First-principles data

* Ag2NiSn in P4/nmm, (100) surface, 8.4 Å film: PBE (remark: doubtful) density of states N(E) averaged over approximately EF ± 0.2 eV 0.395 states/eV per atom
* Ga2NP in P3m1: PBEsol density of states N(E) averaged over approximately EF ± 0.2 eV 0.085 states/eV per atom